Simulation summary

When a pair made of a calcium-for-aluminum substitution and a calcium-for-aluminum substitution in w-AlN (charge -1, spin 1/2, about Cs symmetry, nucleus: Al with 4 N at 1.87 to 1.90 Å, 4.5 Å from the atom with the most spin, mean of 2 alike) is calculated with r²SCAN on HSE06 geometries (remark: the isotropic part lacks core polarization), the ²⁷Al Fermi contact coupling A_iso is 3.02 MHz and the axial part b of the aluminum-27 hyperfine interaction (A∥ = A_iso + 2b) is 1.44 MHz.